{"compound": "amorphous Ga-Zn oxide (Ga:Zn = 5:1)", "system": "Ga atom (bonded to 4 O; 3.70 Å from the defect) at interstitial H (charge -1; as a hydroxyl; nearest metals Ga at 2.4 Å, Ga at 2.5 Å, Ga at 2.6 Å, Ga at 2.6 Å and Ga at 2.9 Å)", "method": "HSE06 on r²SCAN geometries", "remark": "such values missed their lab check; a learned potential made the glass; metals trap two of the electrons; includes a lasting rearrangement of the glass", "quadrupole coupling C_Q of ⁷¹Ga [MHz]": 22.5}
{"compound": "a-InGaZnO (In:Ga:Zn = 1:4:1)", "system": "Ga atom (bonded to 4 O at 1.80 to 1.87 Å) (the higher in coupling of 2 such), defect-free, quenched sample 6", "method": "r²SCAN with semicore states", "remark": "such values missed their lab check; a learned potential made the glass", "quadrupole coupling C_Q of ⁷¹Ga [MHz]": 19.5}
{"compound": "amorphous ternary oxide containing gallium and zinc in a mole ratio of 2 to 1", "system": "Ga atom (bonded to 4 O; to 5 O without the defect; 2.37 Å from the defect) at interstitial H (charge +1; as a hydroxyl; nearest metals Ga at 2.3 Å, Ga at 2.4 Å, Ga at 2.6 Å, Zn at 2.6 Å and Zn at 3.0 Å)", "method": "LAK on r²SCAN geometries", "remark": "such values missed their lab check; a learned potential made the glass", "quadrupole coupling C_Q of ⁷¹Ga [MHz]": 13.6}
{"compound": "amorphous In-Ga oxide (In:Ga = 1:5)", "system": "Ga atom (bonded to 4 O; 3.37 Å from the defect) at an O vacancy holding two H (charge 0; as two H on metals; the missing O was bonded to 1 In and 2 Ga; nearest metals Ga at 1.6 Å, Ga at 2.1 Å, In at 2.4 Å, Ga at 3.2 Å and Ga at 3.6 Å)", "method": "r²SCAN", "remark": "such values missed their lab check; a learned potential made the glass", "quadrupole coupling C_Q of ⁷¹Ga [MHz]": -14.9, "field-gradient asymmetry η": 0.74}
{"compound": "amorphous Ga2O3", "system": "Ga atom (bonded to 4 O; to 5 O without the defect; 2.08 Å from the defect) at an O vacancy (charge +2; the missing O was bonded to 4 Ga; nearest metals Ga at 2.1 Å, Ga at 2.1 Å, Ga at 2.3 Å, Ga at 2.4 Å and Ga at 3.1 Å)", "method": "HSE06 on r²SCAN geometries", "remark": "such values missed their lab check; a learned potential made the glass", "quadrupole coupling C_Q of ⁷¹Ga [MHz]": -19.3}
{"compound": "amorphous ternary oxide containing indium and gallium in a mole ratio of 1 to 2", "system": "Ga atom (bonded to 4 O; 3.14 Å from the defect) at interstitial H (charge -1; as a hydroxyl; nearest metals Ga at 2.5 Å, Ga at 2.6 Å, In at 2.8 Å, In at 3.0 Å and In at 3.1 Å)", "method": "HSE06 on r²SCAN geometries", "remark": "such values missed their lab check; a learned potential made the glass; metals trap two of the electrons, and in HSE06 such forms are almost never as stable as charge +1; includes a lasting rearrangement of the glass", "quadrupole coupling C_Q of ⁷¹Ga [MHz]": 14.1}
{"compound": "a-InGaZnO (In:Ga:Zn = 2:3:1)", "system": "Ga atom (bonded to 5 O; 3.21 Å from the defect) at an O vacancy holding two H (charge 0; as two H on metals; the missing O was bonded to 1 In and 2 Ga; nearest metals Ga at 1.8 Å, In at 2.2 Å, Ga at 2.4 Å, Ga at 3.4 Å and Ga at 3.8 Å)", "method": "LAK on r²SCAN geometries", "remark": "such values missed their lab check; a learned potential made the glass", "quadrupole coupling C_Q of ⁷¹Ga [MHz]": 18.0}
{"compound": "amorphous ternary oxide containing indium and gallium in a mole ratio of 2 to 1", "system": "Ga atom (bonded to 5 O at 1.86 to 2.01 Å), defect-free, quenched sample 4", "method": "LAK on r²SCAN geometries", "remark": "such values missed their lab check; a learned potential made the glass", "quadrupole coupling C_Q of ⁷¹Ga [MHz]": -16.0}